Calculated properties

amorphous SiO2 with 4.1 OH/nm², band of the antisymmetric C-H stretch of CH3 bonded to N (the lower in wavenumber of 2 such; 2 modes per cell) at the reacting site before the step (O)2Hf(NEtMe)2* + H2O → (O)2Hf(NEtMe)(OH)* + HNEtMe (earlier: Hf(NEtMe)4 binds at O-H and loses NEtMe as HNEtMe, then the grafted group loses NEtMe as HNEtMe to another O-H), supercell cross-section 1.5 nm² / DFT-PBEsol (remark: such values missed their lab check in r2SCAN+rVV10; one small patch, and a learned potential made the glass) / intensity-weighted band centre (harmonic) 2916 cm^-1